DFT results

When a freestanding sheet of ZrSeTe (bilayer, 180° twist, Se on top of Zr) is calculated with PBE+D3(BJ), the a-axis length is 3.816 Å, the mean nearest-neighbour (NN) spacing is 2.753 Å, the thickness d from the bottommost to the topmost atom is 9.880 Å and the distance between the centres of the two layers is 6.460 Å.
When a sheet of Ga2SeS is calculated with PBE+D3(BJ), the a-axis length is 3.691 Å, the mean nearest-neighbour (NN) spacing is 2.420 Å and the thickness d from the bottommost to the topmost atom is 4.750 Å.
When a sheet of InGaSeTe (two layers, parallel, Se over Te) is calculated with PBE+D3(BJ), the a-axis length is 4.043 Å, the mean nearest-neighbour (NN) spacing is 2.642 Å, the thickness d from the bottommost to the topmost atom is 14.30 Å and the distance between the centres of the two layers is 9.101 Å.
When NbTiZrN$_3$ [P3m1] is calculated with DFT-PBEsol, the a-axis length is 3.098 Å, the c-axis length is 7.590 Å, the density is 7.213 g/cc, the mean nearest-neighbour (NN) spacing is 2.170 Å and the mean bond length at the Zr site for 6-fold coordination is 2.241 Å.
We ran PBE+D3(BJ) on a freestanding sheet of Sb$_2$SeTe$_2$ (bilayer, parallel stacking, Te over Te) and found that its a-axis length is 4.174 Å, its mean nearest-neighbour (NN) spacing is 2.952 Å, its thickness d from the bottommost to the topmost atom is 17.04 Å and its distance between the centres of the two layers is 9.787 Å.
We ran PBE+D3(BJ) on a sheet of TiS2 (two layers, turned 180°, S over Ti) and found that its a-axis length is 3.365 Å, its mean nearest-neighbour (NN) spacing is 2.414 Å, its thickness d from the bottommost to the topmost atom is 8.597 Å and its distance between the centres of the two layers is 5.726 Å.
We ran PBE+D3(BJ) on a sheet of Cd2AsI (two layers, parallel, I over a hollow) and found that its a-axis length is 4.503 Å, its mean nearest-neighbour (NN) spacing is 2.691 Å, its thickness d from the bottommost to the topmost atom is 11.38 Å and its distance between the centres of the two layers is 7.257 Å.
When a freestanding sheet of BiSbTe$_3$ (bilayer, one layer rotated by 180°, Te directly above Te) is calculated with PBE+D3(BJ), the a-axis length is 4.284 Å, the mean nearest-neighbour (NN) spacing is 3.050 Å, the thickness d from the bottommost to the topmost atom is 18.76 Å and the distance between the centres of the two layers is 11.26 Å.
We ran DFT-PBEsol on W [Im-3m] and found that its a-axis length is 3.156 Å, its density is 19.41 g/cc, its mean nearest-neighbour (NN) spacing is 2.734 Å and its mean bond length at the W site for 8-fold coordination is 2.734 Å. In experiments on it, a = 3.165 Å (cubic, 293 K, asymmetric X-ray film method) and the density is 19.3 g/cm³ (bcc, wire).
We ran PBE+D3(BJ) on a sheet of MoSSe (two layers, turned 180°, S over Se) and found that its a-axis length is 3.213 Å, its mean nearest-neighbour (NN) spacing is 2.446 Å, its thickness d from the bottommost to the topmost atom is 10.04 Å and its distance between the centres of the two layers is 6.790 Å.
When AlCdCuMn [P4mm] is calculated with DFT-PBEsol, the a-axis length is 2.833 Å, the c-axis length is 7.105 Å, the density is 7.508 g/cc, the mean nearest-neighbour (NN) spacing is 2.608 Å and the mean bond length at the Al site for 12-fold coordination is 2.645 Å.
When a freestanding sheet of SnSTe (bilayer, parallel stacking, Te over Sn) is calculated with r²SCAN+D3(BJ), the a-axis length is 3.871 Å, the mean nearest-neighbour (NN) spacing is 2.727 Å, the thickness d from the bottommost to the topmost atom is 9.683 Å and the distance between the centres of the two layers is 6.437 Å.
When a sheet of NbS2 (two layers, turned 180°, S over a hollow) is calculated with rev-vdW-DF2, the a-axis length is 3.323 Å, the mean nearest-neighbour (NN) spacing is 2.476 Å, the thickness d from the bottommost to the topmost atom is 9.066 Å and the distance between the centres of the two layers is 5.928 Å.
When A15 GaNb$_3$ is calculated with DFT-PBEsol, the a-axis length is 5.119 Å, the density is 8.626 g/cc, the mean nearest-neighbour (NN) spacing is 2.635 Å and the mean bond length at the Ga site for 12-fold coordination is 2.862 Å. Measurements on it find a = 5.165 Å (A15).
When a freestanding sheet of GaSe (bilayer, one layer rotated by 180°, Se directly above Se) is calculated with PBE+D3(BJ), the a-axis length is 3.767 Å, the mean nearest-neighbour (NN) spacing is 2.461 Å, the thickness d from the bottommost to the topmost atom is 13.41 Å and the distance between the centres of the two layers is 8.594 Å.
We ran r²SCAN+D3(BJ) on a freestanding sheet of GaInSSe (untwisted bilayer, Se facing a hollow of the other layer) and found that its a-axis length is 3.805 Å, its mean nearest-neighbour (NN) spacing is 2.491 Å, its thickness d from the bottommost to the topmost atom is 13.10 Å and its distance between the centres of the two layers is 8.133 Å.